DFT results

- InMgIBrCl [Pmmm]: MACE-MPA-0 (machine-learned potential) (remark: doubtful: the cell and its end members may not have kept one structure) MgInBr$_2$Cl–MgInI$_2$Cl mixing energy (P4/mmm endmembers as reference) 1.011 meV atom⁻¹
- In$_2$Mg$_2$IBr$_3$Cl$_2$ [Fmmm]: BEEF-vdW (remark: doubtful: the cell and its end members may not have kept one structure) MgInBr$_2$Cl–MgInI$_2$Cl mixing energy (P4/mmm endmembers as reference) 6.428 meV atom⁻¹